Simulation summary

Mn2Pd5Sn (Pbam) | DFT (r2SCAN) | elongation of the equilibrium crystal shape: 1.01 | flatness of the Wulff construction: 1 | Wulff area fraction of the main facet family: 30 % | average surface energy of the equilibrium crystal shape: 1.43 J/m² | energy of formation of a 5 nm nanocrystal: -0.342 eV per atom | equilibrium crystal shape (ECS) sphericity Ψ: 0.94
3R-TaS2 (R3m) | r2SCAN+rVV10 (remark: the magnetic order is undecided) | highest magnetic moment on any atom: 0.31 μB | saturation magnetization: 0.13 T | magnitude of the spin polarisation P at the Fermi energy: 55 % | energy gain of the FM state over the most stable alternative spin configuration: 0.0 meV per magnetic atom
CuP2O6 (C2/c) | r2SCAN+U+rVV10 | magnetic moment: 0.00 μ_B/atom
SrLa3CoTi3O12 (P1), neutral O vacancy | DFT (r2SCAN) | total magnetic moment difference (cell with one vacancy minus perfect cell): -2.17 μB